Q: What does rev-vdW-DF2 give for Mo₃TeS₂Se₃ (Cm) (remark: doubtful: it includes the strain energy of another functional's geometry)?
A: The E_mix (ref. MoSSe and MoTeSe, both Cm) is 1.013 meV per atom.